DFT results

In<sub>2</sub>S<sub>3</sub> (space group Cmc2<sub>1</sub>)
functional: r²SCAN + spin-orbit coupling
undoped Seebeck coefficient (900 K): -609 μV/K

HfCo<sub>5</sub> (space group Cmmm)
functional: r²SCAN + spin-orbit coupling
magnetic anisotropy constant: 0.48 MJ/m³
magnetic anisotropy energy: 0.044 meV per magnetic atom
magnetic anisotropy field: 1.1 T
magnetic hardness parameter: 0.70
bound on the energy product: 244 kJ/m³

Sc<sub>4</sub>Pt<sub>2</sub>AgAu (space group R-3m), 197Au Mössbauer spectrum
functional: r2SCAN meta-GGA
quadrupole splitting (Au): 0.15 mm/s
field gradient Vzz (Au): 1.42 ×10²¹ V/m²
field gradient's asymmetry (Au): 0.00

VNi<sub>9</sub>Si<sub>2</sub> (space group P4/mmm)
functional: r²SCAN + spin-orbit coupling
magnetic anisotropy constant: 0.011 MJ/m³
magnetic anisotropy energy: 0.0083 meV per magnetic atom

BiMgVO<sub>5</sub> (space group P2<sub>1</sub>/c), vanadium-on-magnesium antisite
functional: r²SCAN with HSE06 band edges
remark: further charges may be stable
emission width at 300 K (electron capture at charge +2): 0.60 eV

HfZr3O8 (space group I-42m), N on O's site, site 8i at 0.25 0.25 0.85, in the growth that favours it most
functional: r²SCAN with HSE06 band edges
remark: further charges may be stable
formation energy with Fermi level at valence band top (charge +1): -0.40 eV

ScPdPtGa (space group F-43m), neutral Ga vacancy, Ga-rich
functional: r2SCAN meta-GGA
remark: ends as Pd on Ga's site beside a vacancy of Pd
defect formation energy: 0.71 eV

Ta<sub>2</sub>IrPd<sub>6</sub> (space group C2/m), 193Ir Mössbauer spectrum
functional: r2SCAN meta-GGA
quadrupole splitting (Ir): -2.68 mm/s
field gradient Vzz (Ir): -17.0 ×10²¹ V/m²
field gradient's asymmetry (Ir): 0.37

Co2P on ZnO(000-1)
functional: r²SCAN with HSE06 band edges
remark: this method failed its lab check
electron barrier: -0.06 eV

Ba<sub>3</sub>MnTi<sub>2</sub>O<sub>8</sub> (space group P-3m1)
functional: r²SCAN + spin-orbit coupling
magnetic anisotropy constant: 0.0017 MJ/m³
magnetic anisotropy energy: 0.0023 meV per magnetic atom

AuSe<sub>4</sub>S<sub>2</sub>Cl<sub>2</sub> (space group P-1)
functional: r²SCAN+rVV10 shifted to the HSE06 gap
direct absorption at 589 nm: 15 per μm

Ni6RhZn2 (space group C2/m)
functional: r²SCAN + spin-orbit coupling
orbital moments (spins along [304], Rh): 0.048 μB
orbital moments (spins along b, Rh): 0.041 μB

In<sub>2</sub>Se<sub>5</sub> (space group Cc)
functional: HSE06 + spin-orbit coupling
undoped Seebeck coefficient (900 K): -772 μV/K

Y<sub>6</sub>Ir<sub>2</sub>Te<sub>3</sub>Se (space group C2/m), 193Ir Mössbauer spectrum
functional: r²SCAN+rVV10
quadrupole splitting (Ir): 1.84 mm/s
field gradient Vzz (Ir): 11.3 ×10²¹ V/m²
field gradient's asymmetry (Ir): 0.61

CaRuO<sub>3</sub> (space group I4/mcm)
functional: r2SCAN meta-GGA
spin wave stiffness: 443 meV Å²
exchange stiffness: 6.2 pJ/m

MnCoZn<sub>4</sub> (space group C2/m)
functional: r²SCAN + spin-orbit coupling
orbital moments (spins along [−0.12 0.01 1], Mn): 0.005 μB
orbital moments (spins along [−0.12 0.01 1], Co): 0.088 μB
orbital moments (spins along [0.82 −0.78 1], Mn): 0.017 μB
orbital moments (spins along [0.82 −0.78 1], Co): 0.082 μB

MnCr<sub>2</sub>TiO<sub>6</sub> (space group R3)
functional: r2SCAN meta-GGA
Curie temperature: 186 K
mean field temperature: 275 K
Curie Weiss temperature: -287 K
magnon bandwidth: 40 meV
spin wave stiffness: 647 meV Å²
exchange stiffness: 2.5 pJ/m

baddeleyite-type HfO<sub>2</sub>, tungsten–oxygen defect pair (W<sub>Hf</sub>–O<sub>i</sub>)
functional: HSE06 hybrid DFT
remark: the host may rearrange around W_Hf–O_i(-3); the host may rearrange around W_Hf–O_i(-4)
transition level below conduction band (-3/-4): 0.07 eV

Hf<sub>2</sub>Mn<sub>2</sub>Ga (space group P4/mbm)
functional: r²SCAN + spin-orbit coupling
magnetic anisotropy constant: -0.87 MJ/m³
magnetic anisotropy energy: -0.23 meV per magnetic atom

Na<sub>3</sub>P(0001) (P6<sub>3</sub>/mmc) with a Pb<sub>2</sub>ZrTiO<sub>6</sub>(110) (I4mm) [perovskite (100)] overlayer
functional: r²SCAN+rVV10 with HSE06 band edges
remark: this method missed its lab check
conduction offset (film less substrate): -0.12 eV

Fe<sub>2</sub>PtAl (space group P4/mmm)
functional: r²SCAN + spin-orbit coupling
orbital moments (spins along c, Fe): 0.061 μB
orbital moments (spins along c, Pt): 0.022 μB
orbital moments (spins along c, Al): -0.001 μB
orbital moments (spins along [110], Fe): 0.069 μB
orbital moments (spins along [110], Al): -0.002 μB

KLi<sub>6</sub>IrO<sub>6</sub> (space group R-3m)
functional: r2SCAN meta-GGA
field gradient Vzz (Ir): 28.9 ×10²¹ V/m²
field gradient's asymmetry (Ir): 0.02
quadrupole coupling size (Ir): 571 MHz
highest NQR line (Ir): 285 MHz

Co<sub>3</sub>Ni<sub>2</sub>Rh<sub>2</sub> (space group C2/m)
functional: r²SCAN + spin-orbit coupling
orbital moments (spins along [1 0 0.06], Ni): 0.054 μB
orbital moments (spins along [1 0 0.06], Rh): 0.059 μB
orbital moments (spins along b, Rh): 0.064 μB

RbCr(SO<sub>4</sub>)<sub>2</sub> (space group P-3), at 600 K
functional: r²SCAN+U
lattice thermal conductivity within one 100 nm grain (a): 1.7 W/(m K)
lattice thermal conductivity within one 100 nm grain (b): 1.7 W/(m K)

KNiIO<sub>6</sub> (space group P312), holes in the valence band
functional: HSE06 + spin-orbit coupling
remark: The holes are so heavy that they may hop rather than move in bands, which the calculation assumes
Seebeck coefficient at 300 K (doping 1e+18 per cm³): 828 μV/K
Seebeck coefficient at 300 K (doping 1e+19 per cm³): 630 μV/K
Seebeck coefficient at 300 K (doping 1e+20 per cm³): 433 μV/K
Seebeck coefficient at 300 K (doping 1e+21 per cm³): 243 μV/K

NaFeP<sub>2</sub>O<sub>7</sub>-II
functional: r²SCAN + spin-orbit coupling
orbital moments (spins along [0.70 0 1], Fe): 0.013 μB
orbital moments (spins along b, Fe): 0.013 μB

orthorhombic CaTiO<sub>3</sub> (space group Pnma), oxygen interstitial (O<sub>i</sub>)
functional: r²SCAN with HSE06 band edges
remark: By its imaginary polar vibration the perfect crystal would distort at 0 K, and these numbers are for the undistorted form
emission width at 300 K (electron capture at charge +1): 0.66 eV

FrCr(CO<sub>3</sub>)<sub>2</sub> (space group R-3)
functional: r²SCAN + spin-orbit coupling
magnetic anisotropy constant: -0.0040 MJ/m³
magnetic anisotropy energy: -0.0035 meV per magnetic atom

orthorhombic-I ZrO2 (space group Pbca), Nb on Zr's site
functional: r²SCAN with HSE06 band edges
transition level above valence band (+1/0): 4.07 eV
transition level below conduction band (+1/0): 1.31 eV
transition level below conduction band (0/-1): 0.93 eV

PdP<sub>2</sub> (space group C2/c), holes in the valence band
functional: HSE06 + spin-orbit coupling
highest power factor over relaxation time (300 K): 26 ×10¹⁰ W/(m K² s)
highest power factor over relaxation time (600 K): 59 ×10¹⁰ W/(m K² s)
highest power factor over relaxation time (900 K): 91 ×10¹⁰ W/(m K² s)

LaCeCu2O2S2 (space group P4mm)
functional: r2SCAN meta-GGA
electrons per atom (filled shells, Ce 4f): 1.2
band centre from the valence band top (filled shells, Ce 4f): -0.60 eV
electrons per atom (filled shells, Cu 3d): 9.8
band centre from the valence band top (filled shells, Cu 3d): -3.34 eV
electrons per atom (filled shells, O 2p): 4.6
band centre from the valence band top (filled shells, O 2p): -4.78 eV

I4/mcm CoSn2(110) on P4/nmm BiOF(001)
functional: r²SCAN+rVV10 with HSE06 band edges
remark: this method failed a lab check: a barrier's change between two metals on one substrate
electron barrier: 0.43 eV